First-principles data

r2SCAN+SOC predicts that ordered Hf0.5ZrTi0.5N [Amm2, no. 38] has a volume of 15.0 Å³/atom.